DFT results

Within r2SCAN+SOC, hole-type charge carriers in kesterite Cu2ZnSnSe4 (space group I-4, no. 82) (remark: The undoped crystal's own electrons and holes change the coefficient by 10 μV/K or more up to 10¹⁹ per cm³ at 300 K, up to 10²⁰ at 600 K and up to 10²⁰ at 900 K, and the second set's often at heavier doping and lower temperature too. Those values, of which some even have their sign reversed, hang on the gap, and on giving electrons and holes the same relaxation time. r2SCAN usually makes a gap too narrow. HSE06 gives these bands a gap of 0.75 eV) is found to have a thermopower at 900 K for a doping level of 1e+18 cm⁻³ of -69 uV/K, a thermopower at 900 K for a doping level of 1e+19 cm⁻³ of -19 uV/K, a thermopower at 900 K for a doping level of 1e+20 cm⁻³ of 246 uV/K and a thermopower at 900 K for a doping level of 1e+21 cm⁻³ of 155 uV/K.
trigonal Cu2ScCrO4 (space group P-3m1, no. 164) (temp. 300 K) was studied in r2SCAN+U, where its median mean free path (MFP) of heat-conducting phonons equals 99 nm, its median group velocity of heat-carrying phonons equals 3.9 km/s and its thermal-conductivity-weighted median phonon lifetime equals 26 ps.